DFT results

DFT (PBEsol) predicts that Cu2Al2SeSTe2 [C2] has a calculated lowest direct bandgap of 0.710 eV.
hybrid DFT (HSE06) gives RbNaCdO2 [C2/m] a calculated electronic band gap of 2.51 eV.
DFT (PBEsol) predicts that zircon-type gadolinium arsenate (under +3.38% shear between [110] and [001]) has a calculated electronic band gap of 3.63 eV.
DFT (PBEsol) gives Ca2AgCd [P4/mmm] a resistivity–mean free path product in the basal plane of 10.45 10⁻¹⁶ Ω m², a product of resistivity and electron mean free path along the c direction of 10.27 10⁻¹⁶ Ω m², a ν (Hill average) of 0.295, a longitudinal acoustic velocity (polycrystalline average) of 3.601 km/s, a transverse acoustic velocity vT in polycrystalline form of 1.941 km/s and a θD from the mean sound velocity of 219.4 K.